r2SCAN+rVV10 run on HF/IrO2(110), clean surface, coverage 0.83 per nm², reacted: split into F (on Ir) and H (on O), 1 F-H bond opened (remark: the thin slab distorts) finished: length of the shortest adsorbate-to-surface F-Ir bond = 1.93 angstrom, length of the shortest adsorbate-to-surface H-O bond = 0.98 angstrom, smallest H-acceptor separation among surface-donated O-H···F hydrogen bonds = 2.03 angstrom
r2SCAN+rVV10 run on HF on Ir(111) bearing a (2×2) quarter layer of O at fcc sites, molecular adsorbate, areal density 0.98 nm⁻² (remark: at best metastable, as a reacted form is lower in r2SCAN+rVV10) finished: length of the shortest adsorbate-to-surface F-Ir bond = 2.57 angstrom, shortest H···O hydrogen-bond distance (adsorbate F-H donor) = 1.95 angstrom, largest-magnitude change in F-H bond length on adsorption (signed) = 0.018 angstrom